IrPtCu [#129]
functional: HSE06 hybrid DFT
electronic DOS in a window of about ±0.2 eV centered on the Fermi energy: 0.415 states/eV per atom
modulus of rigidity (Hill average): 122.2 GPa
modulus of elasticity (Hill average): 312.9 GPa
C11: 461.4 GPa
C12: 134.1 GPa
C13: 177.5 GPa

HgSbP [Cm], +0.8% uniaxial strain along [010]
functional: rVV10
electronic DOS in a window of about ±0.2 eV centered on the Fermi energy: 0.138 states/eV per atom
strain energy: 0.260 meV per atom
tension-positive uniaxial stress: 0.301 GPa

Ba2Cd6BiSb [#38], on the lattice of Ba2In6BiSb
functional: DFT (PBEsol)
electronic DOS in a window of about ±0.2 eV centered on the Fermi energy: 0.275 states/eV per atom

Zr2As [P-62m]
functional: optB88-vdW
electronic DOS in a window of about ±0.2 eV centered on the Fermi energy: 0.886 states/eV per atom

Sc2SnSb [#166]
functional: HSE06 hybrid DFT
electronic DOS in a window of about ±0.2 eV centered on the Fermi energy: 0.354 states/eV per atom
average electron speed at the Fermi level: 6.530 10⁵ m/s

ZrReSi [#189]
functional: HSE12s
electronic DOS in a window of about ±0.2 eV centered on the Fermi energy: 0.224 states/eV per atom

Hf4RhCu [P4/mmm]
functional: r2SCAN+SOC
electronic DOS in a window of about ±0.2 eV centered on the Fermi energy: 0.555 states/eV per atom

TiPdAu [#107], -1% biaxial strain in the (110) plane
functional: HSE06 hybrid DFT
electronic DOS in a window of about ±0.2 eV centered on the Fermi energy: 0.332 states/eV per atom
average electron speed at the Fermi level: 5.305 10⁵ m/s
strain energy: 3.721 meV per atom
average in-plane stress (tensile positive): -3.897 GPa

IrB2 [#59]
functional: DFT (PBEsol)
electronic DOS in a window of about ±0.2 eV centered on the Fermi energy: 0.273 states/eV per atom
modulus of rigidity (Hill average): 105.6 GPa
modulus of elasticity (Hill average): 282.9 GPa
Poisson's ratio (Voigt–Reuss–Hill average): 0.340
longitudinal sound velocity v_l (polycrystalline): 5.881 km/s
polycrystalline transverse sound velocity: 2.896 km/s

TaNiSi [#216], at 10 GPa
functional: r2SCAN meta-GGA
electronic DOS in a window of about ±0.2 eV centered on the Fermi energy: 0.673 states/eV per atom
average electron speed at the Fermi level: 4.109 10⁵ m/s
Drude plasma energy ħω_p averaged over directions: 4.921 eV
direction-averaged resistivity scaling figure of merit (ρ_0λ): 9.079 10⁻¹⁶ Ω m²

BeMn2O3 [#44], on the lattice of BeZn2O3
functional: DFT (PBEsol)
electronic DOS in a window of about ±0.2 eV centered on the Fermi energy: 0.326 states/eV per atom
spin polarization near the Fermi level: 38.30 %
largest single-site spin moment (m_max): 3.929 μ_B

Ni4TeS3 [Pm], +1.5% uniaxial strain along [100]
functional: r2SCAN+rVV10+SOC
electronic DOS in a window of about ±0.2 eV centered on the Fermi energy: 0.706 states/eV per atom

Au2AgIn2Sn [#115]
functional: rMS-RPBEl
electronic DOS in a window of about ±0.2 eV centered on the Fermi energy: 0.344 states/eV per atom

ordered Hg0.8Mg0.2S [#166]
functional: TPSS
remark: doubtful
electronic DOS in a window of about ±0.2 eV centered on the Fermi energy: 0.367 states/eV per atom

Pt2NiAl [P4/mmm]
functional: optB86b-vdW
electronic DOS in a window of about ±0.2 eV centered on the Fermi energy: 0.915 states/eV per atom
average electron speed at the Fermi level: 2.857 10⁵ m/s

Tl2VF6 [#225], +1.6% uniaxial strain along [111], other dimensions held
functional: SCAN+rVV10
remark: doubtful: the average over energy may be far from the value at the Fermi level itself, and can even change the other way
electronic DOS in a window of about ±0.2 eV centered on the Fermi energy: 0.875 states/eV per atom

HfNb2VC4 [#123]
functional: TM
electronic DOS in a window of about ±0.2 eV centered on the Fermi energy: 0.419 states/eV per atom

LiCu2BiS4 [#121]
functional: DFT-LDA
electronic DOS in a window of about ±0.2 eV centered on the Fermi energy: 0.453 states/eV per atom

NbInGa [#63]
functional: r2SCAN+SOC
electronic DOS in a window of about ±0.2 eV centered on the Fermi energy: 0.327 states/eV per atom

LaCuZn2 [R3m]
functional: rMS-RPBEl
electronic DOS in a window of about ±0.2 eV centered on the Fermi energy: 0.745 states/eV per atom
average electron speed at the Fermi level: 3.960 10⁵ m/s

HfV3C2N2 [#156]
functional: SCAN
electronic DOS in a window of about ±0.2 eV centered on the Fermi energy: 0.669 states/eV per atom

ordered TiIn0.2Al0.8 [#123]
functional: DFT-LDA
electronic DOS in a window of about ±0.2 eV centered on the Fermi energy: 0.853 states/eV per atom

CaYIr4 [#216], +2% biaxial strain in the (001) plane
functional: HSE06 hybrid DFT
electronic DOS in a window of about ±0.2 eV centered on the Fermi energy: 0.681 states/eV per atom
strain energy: 11.56 meV per atom
average in-plane stress (tensile positive): 5.149 GPa

L12 FePd3 [#221], at 7.5 GPa
functional: r2SCAN+SOC
electronic DOS in a window of about ±0.2 eV centered on the Fermi energy: 0.630 states/eV per atom
largest single-site spin moment (m_max): 3.470 μ_B
magnitude of the largest atomic orbital magnetic moment: 0.058 μ_B
observed: FePd3 (Pm-3m) at ambient pressure: ordered moment = 2.86 μB (for Fe, ordered alloy, neutron diffraction)